First-principles data

r2SCAN predicts that Yb7LuPd8 (Pm-3m) (remark: the magnetic order is undecided) has a largest atomic magnetic moment of 0.34 μ_B, a magnetization of 0.01 T, an unsigned degree of spin polarisation at E_F of 10 % and an energetic preference for ferromagnetism over the lowest-lying alternative ordering of -3 meV per magnetic atom.
isotropic Eliashberg theory in PBEsol predicts that Tl2Cu2Se3 (I4/mmm) has an isotropic Eliashberg T_c of 1.0 K.
optB86b-vdW predicts that BiBr2F (Cmc2_1) has an average volume per atom of 28 Å^3/atom.
HSE06 gives KZnP (P6_3/mmc) a calculated VBM–CBM gap of 1.8 eV.
r2SCAN+rVV10 predicts that InZrCl4F (C2/m) has an average volume per atom of 29 Å^3/atom.
r2SCAN gives ScOCl (R-3m) (temperature: 600, doping: 21) an electron conductivity effective mass at n = 10²¹ cm⁻³ and 600 K of 1.73 m_0, an electron complexity factor at 600 K and n = 10²¹ cm⁻³ of 1.4, an n-type PF_max (best axis, 600 K, τ = 10 fs) of 37.5 μW/(cm K²), a conductivity effective mass m*_c at 600 K for a hole concentration of 10²¹ cm⁻³ of 3.34 m_0, a hole complexity factor at 600 K and p = 10²¹ cm⁻³ of 0.8 and a (S²σ)_max for hole doping along the highest-PF axis (CRTA, τ = 10 fs, T = 600 K) of 30.1 μW/(cm K²).
PBE gives Hf2Ru3Si (P6_3/mmc) a mass density of 11.92 g cm⁻³, an energy above the convex hull of competing phases of 143 meV per atom, a cohesive energy of the solid of 6.89 eV/atom and a total DOS at the Fermi energy of 0.67 per eV per atom.
r2SCAN predicts that CaTlBi (F-43m) has a formation energy per atom of -0.4 eV/atom.
r2SCAN+rVV10 predicts that Ba2Bi (I4/mmm) has a planar-surface α_s of 66 % and a plasmonic quality factor −ε_1/ε_2 at 800 nm of 0.00.
DD-r2SCANH with spin-orbit coupling gives TlClO2 (Cmcm) a calculated VBM–CBM gap of 3.3 eV.
r2SCAN+rVV10 predicts that AlI2Br (C2/m) has an average volume per atom of 39 Å^3/atom.
r2SCAN+rVV10 gives Ba(BF4)2 (I4/m) a lowest Γ-point optical vibrational wavenumber of 53 cm^-1 and a max. Gamma-point phonon frequency (incl. LO/TO splitting) of 1155 cm^-1.
r2SCAN predicts that YCuZnP2 (P2/m) has a mass density of 5.27 g cm⁻³, a cohesive energy of the solid of 4.17 eV/atom and a total DOS at the Fermi energy of 0.014 per eV per atom.
DD-RSH-CAM with spin-orbit coupling predicts that LiZn3AsSe2 (Imm2) has a calculated VBM–CBM gap of 2.2 eV.
r2SCAN gives Li4NCl (R-3m) a magnetic moment of 0.0 μB per atom.
PBEsol, Reuss's bound at 300 K gives CaScTcH6 (F-43m) a PBEsol Reuss bulk modulus K_R at 300 K of 73 GPa.